Computed values

r2SCAN gives U2Re2Os (Cmcm) a density of 19.80 g cm⁻³, a crystal binding energy relative to isolated atoms of 6.78 eV/atom and an electronic DOS g(EF) of 0.779 per eV per atom.

r2SCAN predicts that W₃MoTcN₃ (P3m1, No. 156) has a magnetic moment of 0.00 Bohr magnetons per atom.

HSE06 gives Ag₂PdO₂ (Immm, No. 71) a theoretical band-gap energy of 1.16 eV.

r2SCAN+rVV10 gives anti-PbCl2-type Rb₂Te a density of 3.68 g cm⁻³, a decomposition energy (negative if stable) of -153 meV per atom and a crystal binding energy relative to isolated atoms of 2.59 eV/atom. Experimentally, Rb2Te (phase not stated) has a density of 3.62 g/cm³ (pycnometric).

r2SCAN predicts that VMnGe2 (P21) has a magnetic moment of 0.00 Bohr magnetons per atom.

r2SCAN predicts that ZrFeCo₄ (F4̄3m, No. 216) has a V/N of 12.7 Å³/atom.

r2SCAN+U predicts that In₄V₃ReO₁₄ (R3̄m, No. 166) has a density of 6.96 g cm⁻³.

r2SCAN+U gives Na₄NiOF₄ (R3̄m, No. 166) an E_f of -2.54 eV/atom.

PET-MAD corrected by r2SCAN predicts that MgWO₄ (I4₁/amd, No. 141) (temperature: 1200) has a magnitude of the average coefficient of linear thermal expansion between 300 and 1200 K of 17.3 ppm/K.

HSE06 gives YScO3 (Pnma) a theoretical direct gap Eg^dir of 6.33 eV.

HSE06 predicts that SrAg₂SiSe₄ (I4̄2m, No. 121) has a theoretical direct gap Eg^dir of 1.78 eV, a density of 5.30 g cm⁻³ and a decomposition energy (negative if stable) of -6 meV per atom.

r2SCAN gives Cu₃Mn₃Ta₂O₁₂ (Cm, No. 8) an E_f of -1.96 eV/atom.